Relaxed structures from a DFT study of an O vacancy near the interface of Hf0.5Zr0.5O2/SiO2 on Si(001)

They can include metastable forms and reference structures, such as a clean host or a free molecule. Learned potentials proposed many of the starting structures, and made any amorphous part.

A periodic cell (H8Hf34O259Si244Zr32, charge +2), relaxed in HSE06:
577
Lattice="10.8885 10.8885 0 -10.8885 10.8885 0 1.0861 -0.355 38.0228" pbc="T T T"
O 2.856 13.604 0.149
O -2.561 8.104 0.208
O -8.031 13.611 0.151
O -2.566 18.992 0.208
Si -1.422 9.259 0.28
Si -6.851 14.731 0.307
Si 4.031 14.729 0.293
Si -1.427 20.148 0.267
Si 1.605 1.719 0.429
Si 2.022 7.057 0.394
Si -6.783 9.377 0.429
Si 4.117 9.391 0.45
Si 1.607 12.598 0.44
Si 2.005 17.933 0.383
Si -3.676 6.963 0.51
Si -3.686 17.861 0.525
Si -1.706 3.569 0.626
Si -3.385 12.671 0.624
Si 7.508 12.682 0.593
Si -1.715 14.451 0.645
Si 0.252 8.147 1.56
Si -8.052 10.935 1.63
Si 2.84 10.939 1.649
Si 0.246 19.035 1.552
Si 3.035 5.458 1.732
Si -5.249 8.187 1.75
Si -2.397 10.893 1.743
Si 8.486 10.9 1.723
Si -5.217 13.668 1.69
Si 5.673 13.669 1.671
Si 3.029 16.342 1.723
Si -2.567 5.382 1.813
Si 5.64 8.195 1.773
Si -2.575 16.272 1.822
Si 0.109 2.759 1.859
Si 0.109 13.643 1.866
Si -1.095 6.793 3.008
Si -9.359 9.533 3.005
Si 1.532 9.533 3.016
Si -6.618 12.262 2.995
Si 4.277 12.271 2.998
Si -1.097 17.685 3.008
Si 1.562 4.158 3.077
Si -6.544 6.798 3.128
Si 4.345 6.8 3.145
Si -3.855 9.563 3.06
Si 7.04 9.575 3.065
Si 1.563 15.044 3.077
Si -1.101 1.293 3.197
Si -3.96 4.109 3.165
Si -1.096 12.178 3.209
Si -3.963 14.999 3.18
Si -2.536 2.711 4.441
Si -7.973 8.191 4.388
Si -2.48 8.163 4.38
Si 2.914 8.192 4.401
Si -5.255 10.913 4.395
Si 5.636 10.922 4.401
Si -7.959 13.629 4.388
Si -2.534 13.596 4.449
Si 2.933 13.633 4.391
Si 0.219 16.38 4.448
Si -2.477 19.057 4.383
Si -5.241 5.471 4.539
Si 0.218 5.49 4.451
Si -10.628 10.839 4.5
Si 0.263 10.837 4.513
Si 5.646 5.471 4.555
Si -1.156 4.097 5.779
Si 4.252 4.083 5.813
Si -3.83 6.837 5.809
Si 1.567 6.849 5.793
Si 7.062 6.842 5.815
Si -6.602 9.544 5.766
Si -1.152 9.5 5.804
Si 4.287 9.55 5.772
Si -9.282 12.264 5.795
Si -3.904 12.252 5.788
Si 1.611 12.266 5.8
Si 6.986 12.262 5.791
Si -1.151 14.984 5.78
Si 4.259 14.979 5.809
Si 1.574 17.738 5.785
Si -1.147 20.393 5.803
Si 0.214 2.736 7.136
Si 2.91 5.476 7.144
Si -5.224 8.194 7.142
Si 5.665 8.2 7.146
Si -2.523 10.888 7.122
Si 8.371 10.898 7.119
Si -5.247 13.621 7.146
Si 0.219 13.625 7.141
Si 5.641 13.631 7.149
Si 2.921 16.371 7.14
Si -2.496 5.456 7.172
Si 0.205 8.165 7.176
Si -7.933 10.911 7.164
Si 2.955 10.915 7.173
Si -2.489 16.344 7.171
Si 0.215 19.056 7.169
Si -1.169 1.376 8.483
Si -3.888 4.096 8.509
Si 1.556 4.124 8.497
Si -6.59 6.822 8.501
Si -1.152 6.82 8.546
Si 4.296 6.816 8.493
Si -9.314 9.54 8.505
Si -3.861 9.548 8.507
Si 1.568 9.54 8.507
Si 7.031 9.564 8.502
Si -6.572 12.273 8.527
Si -1.17 12.257 8.478
Si 4.315 12.283 8.532
Si -3.883 14.976 8.5
Si 1.575 15.014 8.49
Si -1.137 17.706 8.538
Si 2.952 2.791 9.837
Si 0.166 10.881 9.839
Si 11.064 10.885 9.834
Si -2.535 2.725 9.863
Si -5.239 5.461 9.876
Si 0.203 5.456 9.889
Si 5.651 5.452 9.859
Si -7.93 8.199 9.868
Si -2.528 8.188 9.898
Si 2.952 8.187 9.858
Si 8.374 8.196 9.872
Si -5.192 10.916 9.87
Si 5.701 10.933 9.871
Si -2.535 13.602 9.858
Si 2.956 13.687 9.852
Si 0.232 16.347 9.879
Si 1.564 1.394 11.085
Si 1.56 12.28 11.084
Si -1.208 4.109 11.208
Si -3.911 6.832 11.245
Si 1.579 6.834 11.216
Si 6.995 6.833 11.202
Si -6.535 9.557 11.213
Si 4.358 9.55 11.183
Si -1.171 14.979 11.175
Si 1.592 17.73 11.225
Si 4.316 4.11 11.265
Si -1.189 9.558 11.28
Si 9.708 9.558 11.264
Si -3.859 12.245 11.285
Si 7.03 12.269 11.293
Si 4.319 15.01 11.286
Si 0.178 2.683 12.434
Si -7.916 11 12.425
Si 2.973 10.98 12.398
Si 0.177 13.556 12.453
Si -2.512 16.37 12.521
Si -2.557 5.48 12.599
Si 2.958 5.52 12.591
Si 0.221 8.194 12.581
Si 5.686 8.201 12.609
Si -5.22 13.605 12.644
Si 2.968 16.428 12.619
Si 0.229 19.095 12.58
Si -5.22 8.207 12.656
Si -2.564 10.868 12.724
Si 8.339 10.874 12.699
Si 5.687 13.64 12.673
Si 1.534 4.058 13.723
Si 1.674 9.62 13.749
Si 1.542 14.948 13.721
Si -9.232 9.646 13.765
Si -1.159 6.849 13.936
Si 4.287 12.207 13.917
Si 9.782 12.255 13.923
Si -3.826 15.004 13.924
Si -1.145 17.721 13.91
Si 4.248 6.938 14.003
Si -6.62 12.226 13.97
Si -1.101 12.228 13.96
Si -6.659 6.959 14.074
Si 6.997 9.504 14.135
Si 7.003 15.035 14.065
Si -3.904 9.504 14.182
Si 2.617 2.558 15.121
Si 0.053 5.218 15.062
Si 5.892 5.743 15.145
Si 2.649 13.42 15.063
Si 0.046 16.089 15.062
Si 0.546 0.245 15.166
Si -2.147 3.002 15.211
Si 3.285 8.776 15.213
Si 5.095 10.41 15.229
Si 0.586 11.1 15.175
Si -2.164 13.895 15.198
Si -5.042 5.821 15.332
Si -7.671 8.791 15.27
Si -5.824 10.411 15.277
Si 8.214 7.844 15.414
Si -2.64 7.878 15.481
O 1.579 12.318 15.619
O 1.564 1.424 15.677
O -1.035 4.125 15.676
O 7.049 6.753 15.701
O -1.056 15.015 15.694
O -3.812 6.792 15.787
H 0.842 5.834 16.152
H 0.808 16.728 16.16
O 3.068 3.423 16.427
O 3.127 14.212 16.406
O 5.208 5.201 16.514
O 0.212 21.161 16.54
O 0.363 10.289 16.588
H 5.381 10.835 16.631
O 8.268 13.126 16.586
O -2.763 13.195 16.556
O 2.504 8.641 16.688
H -5.533 10.843 16.675
O 2.358 19.539 16.721
O 5.1 16.407 16.758
O -1.962 8.131 16.973
O -2.061 18.921 16.974
Si 1.329 9.388 17.542
Si 1.18 20.319 17.538
O 6.656 14.678 17.834
Si 2.741 3.562 17.996
Si 5.489 4.819 18.029
O -0.777 5.996 18.033
Si 7.977 13.771 18.035
Si 2.696 14.281 17.953
Si -2.942 13.66 18.085
O 1.189 14.934 18.096
Si 5.389 15.636 18.131
O -0.81 16.807 18.071
O 1.231 4.168 18.204
Si -1.078 7.575 18.219
O -4.246 14.605 18.167
Si -1.145 18.37 18.165
O 0.347 8.333 18.273
O 0.174 19.27 18.336
O -1.509 3.555 18.536
O -1.512 14.33 18.54
O 4.019 4.416 18.622
O -9 10.406 18.618
O 2.706 12.812 18.593
O -8.082 12.953 18.594
O 3.947 15.068 18.641
Si -0.265 4.614 18.707
O 2.063 10.269 18.692
Si -0.264 15.376 18.669
O 6.26 6.098 18.776
O -3.351 12.447 19.041
O 7.444 12.683 19.093
O -4.943 5.649 19.359
Si -8.771 11.782 19.439
Si 2.115 11.653 19.524
O -1.873 7.774 19.656
O -2.179 18.365 19.694
O 0.667 1.472 19.902
O 6.735 10.254 19.872
O 0.592 12.107 19.888
O -4.251 10.134 19.983
Si -3.586 17.147 19.974
Si 7.627 11.586 20.232
O -0.115 4.865 20.296
O 9.224 11.282 20.287
Si -3.336 11.445 20.295
O -0.065 15.631 20.253
O -1.751 11.062 20.443
O -2.917 15.877 20.648
O -7.886 11.512 20.756
Si -4.487 5.249 20.858
O 2.979 11.508 20.881
Si -0.447 1.163 20.997
Si -0.493 11.858 21.027
O -3.044 4.589 21.127
O 6.525 7.086 21.114
Si -1.673 8.024 21.247
Hf -4.867 8.824 21.302
Hf 6.035 9.149 21.306
Si -1.714 18.975 21.332
O -0.47 19.882 21.404
O 5.297 15.121 21.506
O -4.483 6.714 21.572
O -0.419 8.891 21.581
O 7.223 12.022 21.725
O -3.744 12.091 21.717
Zr -1.232 15.282 21.718
O 3.222 16.697 21.704
O 3.568 5.768 21.751
O -6.725 8.278 21.826
O -0.908 13.263 21.814
O -6.85 14.033 21.795
O -0.856 2.497 21.875
Zr -1.15 4.565 21.873
O 4.322 8.297 22.038
O 1.731 7.683 22.134
O -2.991 8.642 22.056
O 7.878 8.788 22.101
O 1.583 18.69 22.126
O -1.567 6.643 22.155
O 2.869 14.096 22.204
Si 3.896 15.328 22.245
O -1.565 17.575 22.178
O 0.143 0.357 22.284
O 0.156 11.135 22.33
Si 3.191 7.188 22.422
Si 3.042 18.152 22.367
Si 4.343 4.54 22.485
Hf -7.569 12.227 22.537
O 5.277 10.498 22.619
O -5.342 10.214 22.651
Hf 3.233 11.957 22.785
O 5.802 5.148 22.999
Zr 0.804 20.276 23.037
Zr 0.788 9.184 23.106
O 0.17 15.627 23.117
Zr 7.37 6.62 23.158
O -8.22 10.166 23.236
O 1.736 2.217 23.344
O 0.362 4.819 23.334
O 2.636 9.995 23.31
Zr -3.334 6.711 23.419
Hf -4.185 11.65 23.63
Hf 6.615 11.821 23.608
O 4.933 12.935 23.633
O -5.88 12.66 23.728
O 1.629 12.716 23.702
O -2.459 15.775 23.819
Hf -0.386 1.656 23.901
O -4.452 5.081 23.903
Hf -0.372 12.362 23.936
O 3.806 15.572 23.893
O 3.658 4.514 24
O -2.064 4.949 24.03
O 3.314 18.2 24.04
O 3.399 7.194 24.111
O -5.041 7.65 24.126
O -2.382 12.778 24.076
O 8.479 12.943 24.076
Hf 1.797 14.76 24.14
O 5.908 7.557 24.163
Zr 4.455 9.245 24.183
Zr -6.474 9.305 24.197
Hf 1.78 3.944 24.514
Zr -0.577 17.096 24.48
O 0.5 18.871 24.592
O 0.651 7.838 24.684
O -2.33 18.334 24.656
Zr -0.525 6.125 24.843
O -0.191 10.614 24.807
O 10.768 10.773 24.751
O -2.171 7.526 24.886
O 6.269 10.184 24.863
O -4.668 10.152 25.037
Hf 5.052 5.848 25.066
O 3.746 11.249 25.112
Zr 7.494 14.576 25.093
Hf 5.004 16.878 25.065
O 0.088 13.938 25.24
Zr -3.187 14.326 25.235
O 1.28 16.477 25.233
O -7.174 11.195 25.275
O 0.2 2.911 25.396
O -5.137 14.813 25.447
O 6.578 12.608 25.58
O 1.291 5.54 25.702
O -4.187 12.503 25.676
Zr -6.296 13.018 25.791
Zr 4.513 13.144 25.762
O 2.661 13.975 25.848
O 5.549 14.949 26.003
Hf 2.058 18.22 25.987
O 2.753 2.937 26.064
Hf 2.186 7.362 26.091
O -7.202 8.733 26.08
O 3.733 8.808 26.084
O 6.713 6.132 26.353
O -4.217 6.291 26.404
O 8.602 9.816 26.417
O -1.125 16.94 26.384
O 3.786 6.008 26.529
O 3.629 16.952 26.541
O -2.243 9.776 26.648
O -1.186 5.99 26.692
Hf 8.286 7.629 26.684
Hf 10.545 10.388 26.795
Zr 6.843 10.678 26.776
Hf -2.614 7.611 26.905
O 1.277 9.12 26.939
Hf -0.347 10.469 26.875
Zr -4.049 10.664 26.923
O 1.487 11.689 26.927
O 1.336 19.999 26.937
O 1.489 0.704 27.015
O -2.925 3.766 26.987
Zr -7.817 10.423 27.038
Zr 3.04 10.499 26.994
Hf 0.915 13.614 27.13
O -2.87 14.603 27.108
O 9.952 12.288 27.213
O -0.931 12.398 27.166
Hf 0.965 2.616 27.377
O 4.685 11.836 27.39
O -6.062 11.755 27.454
O 6.555 8.815 27.569
O -4.336 8.778 27.67
O -0.865 18.965 27.786
Zr 6.473 15.831 27.986
O 1.569 17.556 27.976
O 2.063 6.939 28.149
O -0.912 7.88 28.137
Zr -4.197 15.918 28.145
O 7.249 12.025 28.229
O -0.426 14.885 28.173
O -0.502 3.901 28.284
O -3.517 12.065 28.321
O 2.285 14.527 28.34
O -5.818 14.559 28.297
O 2.295 3.762 28.454
Hf 8.856 13.386 28.453
O 4.878 14.588 28.536
Zr 3.286 16.29 28.517
Hf -0.659 16.886 28.475
O -2.649 17.165 28.507
Zr 3.428 5.455 28.583
Hf -1.879 13.422 28.632
O -2.913 6.191 28.658
Hf -0.973 5.836 28.866
O -5.778 6.392 28.898
O 5.298 6.42 28.92
O -0.25 10.312 28.94
O 10.624 10.33 28.927
O -8.093 9.626 29.026
O 2.768 9.742 28.955
Zr 0.834 8.484 29.069
Zr 0.827 19.484 29.051
Zr -5.2 12.827 29.257
Zr 5.581 12.786 29.272
O 0.958 1.853 29.449
Hf 5.791 8.406 29.449
Hf -5.107 8.293 29.493
O 0.755 12.806 29.5
O 7.275 14.347 29.483
O -3.528 14.39 29.562
O -5.438 10.417 29.692
O 5.401 10.496 29.679
O -7.081 12.401 29.945
O 3.7 12.395 29.948
O 0.063 17.925 30.087
O 0.223 6.872 30.178
Hf 2.405 2.934 30.341
O 9.265 12.759 30.332
Hf 2.284 13.822 30.286
O -1.708 12.622 30.449
O 2.697 15.978 30.369
O 3.071 5.041 30.465
O -3.505 8.184 30.492
O 7.372 8.234 30.456
Hf -7.196 10.366 30.623
Hf 3.606 10.377 30.604
Zr -0.039 11.321 30.718
Zr 10.883 11.369 30.683
O -1.347 4.667 30.839
O -1.31 15.321 30.872
O -6.428 8.479 31.018
O 4.435 8.5 30.953
O 0.883 9.322 30.977
O 0.852 20.263 30.983
O 5.859 13.342 31.322
O -5.033 13.411 31.338
Zr 7.919 14.126 31.496
Zr -2.945 14.119 31.611
O 1.989 0.876 31.668
O 1.074 3.725 31.699
O 1.945 11.716 31.668
O 1.098 14.485 31.867
Si 7.703 8.416 32.029
O 3.567 14.323 32.041
Si -0.299 4.506 32.052
Si -3.165 8.388 32.054
Si -0.288 15.293 32.093
O 3.495 3.333 32.211
O -3.833 4.917 32.176
O -3.801 15.842 32.194
Hf 0.245 18.732 32.216
O 2.426 7.198 32.32
O -1.699 7.825 32.279
Hf 0.282 7.84 32.26
O 2.399 18.09 32.318
O -1.735 18.732 32.287
O -3.404 9.931 32.441
O 7.47 9.965 32.397
O -0.997 10.96 32.445
O 9.88 11.008 32.377
Zr 2.546 5.18 32.58
Si -6.039 13.461 32.623
Si 4.828 13.493 32.579
Zr 2.52 16.063 32.556
O 0.34 16.68 32.616
O 0.357 5.808 32.727
O 7.82 12.601 32.722
O 6.497 7.607 32.85
O -7.688 9.832 32.758
O 3.218 9.841 32.767
O -3.093 12.562 32.804
O -4.362 7.577 32.879
O -6.593 11.959 32.941
O 4.219 12.029 32.943
Hf 4.075 7.958 33.041
Si 8.408 11.139 33.031
O 4.744 5.956 33.058
Hf -6.841 7.946 33.062
Si -2.475 11.105 33.085
Si -8.125 11.361 33.069
Si 2.729 11.358 33.076
O 4.736 16.845 33.055
O -1.084 3.58 33.158
Si -4.503 5.933 33.21
Si 6.388 5.957 33.213
O -1.105 14.455 33.251
O 5.408 14.195 33.926
O 0.312 8.7 34.029
O -5.432 14.171 33.953
O 0.281 19.568 34.003
O 1.944 0.782 34.384
O 1.909 11.668 34.391
O 2.459 5.235 34.516
O 2.407 16.117 34.495
O -3.683 5.813 34.608
O 8.254 10.953 34.644
O -3.705 16.741 34.623
O -2.627 10.919 34.701
Si -0.879 3.426 34.825
O 3.422 7.647 34.886
Si -0.897 14.306 34.908
O 3.388 18.518 34.902
O 0.646 2.874 35.165
O 0.631 13.757 35.229
O -1.614 7.446 35.332
O 8.816 13.378 35.329
O -1.64 18.34 35.337
O 3.502 2.521 35.413
O -1.24 4.896 35.373
O -2.084 13.36 35.41
O 3.485 13.403 35.413
O -1.274 15.783 35.433
Si 1.975 1.938 35.538
Si 2.465 6.49 35.545
Si -0.129 8.134 35.471
Si -5.762 13.664 35.49
Si 5.108 13.674 35.465
Si 2.424 17.359 35.541
Si -0.152 19.02 35.455
Si -2.387 6.044 35.579
O -4.684 12.437 35.634
O 6.211 12.465 35.587
Si 1.962 12.813 35.557
Si -2.413 16.945 35.603
Si -3.075 12.103 35.707
Si 7.819 12.136 35.659
O 0.954 6.991 35.826
O 0.917 17.868 35.82
O -0.08 9.218 36.701
O -5.438 14.678 36.72
O 5.432 14.678 36.704
O -0.091 20.107 36.685
O 1.892 1.243 36.993
O 2.904 5.926 36.996
O 1.899 12.101 37.005
O 2.866 16.794 36.992
O -3.005 5.989 37.073
O -3.043 16.9 37.092
H -5.058 9.594 37.237
O -2.755 11.657 37.209
O 8.15 11.696 37.161
H -0.153 3.63 37.31
H 5.85 9.612 37.263
H -0.16 14.517 37.333
O -6.782 7.891 37.975
O 4.117 7.91 37.989
